crystal  space group  functional  remark  energy difference ΔE with respect to the P3m1 phase [meV atom⁻¹]
ZrSSe  P63mc, no. 186  DFT (PBEsol)  doubtful: it includes the strain energy of another functional's geometry  4.18